First-principles data

Formula, Space group, Case, Theory, Density of states N(E) averaged over approximately EF ± 0.4 eV [states/eV per atom]
tetragonal CaRhAl5, #123, "Pb_Al defect (12-fold site), 1 in every 20 substituted", r2SCAN+SOC, 0.305
CaNiCu4, P-6m2, "Mg substituting for Ca, 25% Mg", HSE03, 0.293